Calculated properties

When the Cs2CuSb (100) surface in No. 63 is calculated with r2SCAN+rVV10, the ionization potential (semilocal DFT) is 1.52 eV and the electron affinity (semilocal DFT) is 0.14 eV.
We ran rev-vdW-DF2 on BrDy2IO2 in No. 99 and found that its E_form is -2.97 eV per atom.